DFT results

bare GaAs(110), surface Ga atom (bonded to 3 As, and to N of the adsorbate; 0.2 Å below the adsorbate-free surface's top heavy atom) beside the adsorbed product of the step N2H4 → NHNH2* + H* (N2H4 dissociates at a bond to H), coverage 0.74 per nm² by r²SCAN+rVV10 (remark: the product may have lower forms) -> distance from Ga to its nearest bonded As neighbour 2.43 Å, max. Ga-As bond distance 2.51 Å, distance from surface Ga to the bonded N atom of the adsorbate 1.95 Å